Computed values

formula; case; method; remark; result
amorphous InGaZnO4 with a low mass density of 4.75 g cm⁻³; Ga atom (bonded to 4 O at 1.81 to 1.90 Å), pristine, quenched model 4; r²SCAN with semicore states; "such values missed their lab check; a learned potential made the glass"; C_Q(⁷¹Ga) 17.0 MHz
amorphous Ga2O3; "Ga atom (bonded to 5 O; to 6 O without the defect; 3.57 Å from the defect) at interstitial H (charge -1; as H on metal; nearest metals Ga at 1.6 Å, Ga at 1.9 Å, Ga at 2.8 Å, Ga at 2.9 Å and Ga at 2.9 Å)"; r2SCAN; "such values missed their lab check; a learned potential made the glass; usually not the lowest form at this charge"; "C_Q(⁷¹Ga) -20.1 MHz; electric-field-gradient (EFG) asymmetry η 0.26"
amorphous indium-gallium oxide (1:2 In:Ga); "Ga atom (bonded to 4 O; 3.27 Å from the defect) at interstitial H (charge -1; as H on metal; nearest metals Ga at 1.5 Å, Ga at 2.1 Å, In at 2.8 Å, Ga at 2.8 Å and In at 2.9 Å)"; HSE06 on r²SCAN geometries; "such values missed their lab check; a learned potential made the glass; usually not the lowest form at this charge"; C_Q(⁷¹Ga) 14.1 MHz
amorphous In-Ga-Zn-O (In:Ga:Zn = 2:1:1); "Ga atom (with a share of the trapped electrons; neighbours O at 1.85, 1.87 and 1.90 Å; nearest metal In at 2.80 Å; 1.52 Å from the defect) at an O vacancy holding one H (charge -1; as H on metal; the missing O was bonded to 2 In and 1 Ga; nearest metals Ga at 1.5 Å, In at 1.7 Å, In at 2.3 Å, Ga at 3.8 Å and In at 3.9 Å)"; LAK on r²SCAN geometries; "such values missed their lab check; a learned potential made the glass; metals trap two of the electrons, and in HSE06 such forms are almost never as stable as charge +1"; "C_Q(⁷¹Ga) -8.9 MHz; electric-field-gradient (EFG) asymmetry η 0.53"
amorphous In-Ga-Zn-O (In:Ga:Zn = 1:3:2); Ga atom (bonded to 4 O at 1.85 to 1.88 Å) (the higher in coupling of 2 such), pristine, quenched model 7; HSE06 on r²SCAN geometries; "such values missed their lab check; a learned potential made the glass"; C_Q(⁷¹Ga) 16.3 MHz
amorphous In-Ga-Zn-O (In:Ga:Zn = 4:2:3); "Ga atom (bonded to 5 O; 3.77 Å from the defect) at an O vacancy holding one H (charge +1; as H on metal; the missing O was bonded to 3 In; nearest metals In at 2.1 Å, In at 2.2 Å, In at 2.4 Å, In at 3.1 Å and In at 3.2 Å)"; HSE06 on r²SCAN geometries; "such values missed their lab check; a learned potential made the glass"; C_Q(⁷¹Ga) -24.5 MHz
amorphous gallium-zinc oxide (1:1 Ga:Zn); "Ga atom (bonded to 4 O; 3.25 Å from the defect) at interstitial H (charge -1; as H on metal; nearest metals Zn at 1.7 Å, Zn at 1.9 Å, Ga at 2.4 Å, Ga at 3.2 Å and Zn at 3.3 Å)"; r2SCAN; "such values missed their lab check; a learned potential made the glass; usually not the lowest form at this charge"; "C_Q(⁷¹Ga) 22.0 MHz; electric-field-gradient (EFG) asymmetry η 0.37"
amorphous In-Ga-Zn-O (In:Ga:Zn = 1:2:1); "Ga atom (bonded to 4 O; 3.91 Å from the defect) at interstitial H (charge -1; as a hydroxyl; nearest metals Ga at 2.4 Å, In at 2.5 Å, Ga at 3.0 Å, In at 3.3 Å and Ga at 3.3 Å)"; r2SCAN; "such values missed their lab check; a learned potential made the glass; metals trap two of the electrons, and in HSE06 such forms are almost never as stable as charge +1; includes a lasting rearrangement of the glass; the sign means little, as η is near 1"; "C_Q(⁷¹Ga) 14.6 MHz; electric-field-gradient (EFG) asymmetry η 0.95"
amorphous Ga-Zn oxide (Ga:Zn = 5:1); "Ga atom (bonded to 5 O; 3.53 Å from the defect) at interstitial H (charge -1; as a hydroxyl; nearest metals Ga at 2.3 Å, Zn at 2.8 Å, Ga at 3.0 Å, Ga at 3.1 Å and Ga at 3.1 Å)"; HSE06 on r²SCAN geometries; "such values missed their lab check; a learned potential made the glass; metals trap two of the electrons, and in HSE06 such forms are almost never as stable as charge +1"; C_Q(⁷¹Ga) 14.7 MHz
amorphous In-Ga-Zn-O (In:Ga:Zn = 2:2:1); "Ga atom (bonded to 4 O; 3.69 Å from the defect) at interstitial H (charge -1; as H on metal; nearest metals Zn at 1.8 Å, In at 1.8 Å, Ga at 2.5 Å, Ga at 3.1 Å and In at 3.2 Å)"; HSE06 on r²SCAN geometries; "such values missed their lab check; a learned potential made the glass; usually not the lowest form at this charge"; C_Q(⁷¹Ga) -7.8 MHz
amorphous gallium-zinc oxide (2:1 Ga:Zn); "Ga atom (bonded to 5 O; 3.75 Å from the defect) at interstitial H (charge -1; as a hydroxyl; nearest metals Zn at 2.6 Å, Zn at 2.6 Å, Zn at 2.6 Å, Zn at 2.7 Å and Zn at 2.7 Å)"; HSE06 on r²SCAN geometries; "such values missed their lab check; a learned potential made the glass; metals trap two of the electrons, and in HSE06 such forms are almost never as stable as charge +1; includes a lasting rearrangement of the glass"; C_Q(⁷¹Ga) -15.2 MHz
amorphous In-Ga-Zn-O (In:Ga:Zn = 1:4:1); "Ga atom (bonded to 4 O; 3.08 Å from the defect) at an O vacancy holding one H (charge -1; as H on metal; the missing O was bonded to 1 In and 2 Ga; nearest metals Ga at 1.5 Å, In at 1.6 Å, Ga at 2.3 Å, Ga at 3.3 Å and Zn at 3.6 Å)"; LAK on r²SCAN geometries; "such values missed their lab check; a learned potential made the glass; metals trap two of the electrons, and in HSE06 such forms are almost never as stable as charge +1"; C_Q(⁷¹Ga) 20.1 MHz